Computed values

## La3Pt4Si2 in #12
DFT (r2SCAN) results
abs. cross section per particle volume (small sphere in water, 400–700 nm): 20 μm²/μm³
abs. cross section per particle volume (small sphere in water, 700–1350 nm): 5.5 μm²/μm³

## K3Tm2YSe6 in C2/m
r2SCAN+rVV10 results
electron mass parallel to the a-axis: 0.46 m_e
m_e* along b: 0.46 m_e
effective electron mass along c*: 0.72 m_e

## MoNb8W2 in #12
DFT (r2SCAN) results
resistivity–mean free path product along the worst axis: 7.79 ×10⁻¹⁶ Ω m²

## InMgMnS4 in #74
DFT (r2SCAN) results
E_form: -1.04 eV atom⁻¹